First-principles data

TaLaO$_{4}$ (I4$_{1}$/a), external pressure of 10 GPa by DFT (PBEsol) -> directionally averaged hole effective mass (harmonic mean) 2.059 m_e
CaF$_{2}$ (P4$_{2}$/mnm) by r2SCAN meta-GGA -> directionally averaged hole effective mass (harmonic mean) 4.663 m_e
Cu$_{2}$SrO$_{2}$ (I4$_{1}$/amd), biaxial ε$_{∥}$ = -2%, (100) plane by r2SCAN meta-GGA -> directionally averaged hole effective mass (harmonic mean) 0.747 m_e, ΔE vs. the undeformed cell 7.405 meV/atom, avg. in-plane stress (+ = tension) -3.962 GPa
CaSrNaKCl$_{6}$ (R3) by PBEsol+D3(BJ) (remark: doubtful) -> directionally averaged hole effective mass (harmonic mean) 2.488 m_e
TlLiO (P6$_{3}$mc) by r²SCAN+D3(BJ) -> directionally averaged hole effective mass (harmonic mean) 1.011 m_e, energy per atom referenced to the Pmmn structure 99.24 meV/atom
C$_{5}$H$_{3}$Cl$_{2}$HgI$_{2}$P (C2/c) by rVV10 -> directionally averaged hole effective mass (harmonic mean) 0.758 m_e
InCuIrTa (F-43m) by r2SCAN meta-GGA -> directionally averaged hole effective mass (harmonic mean) 0.727 m_e, G$_{H}$ 32.89 GPa, VRH-averaged elastic modulus E 93.74 GPa, second-order elastic constant C$_{11}$ 213.0 GPa, second-order elastic constant C$_{12}$ 206.8 GPa
C10H16N2S2 (P-1), at 1 GPa by r²SCAN+D3(BJ) -> directionally averaged hole effective mass (harmonic mean) 1.600 m_e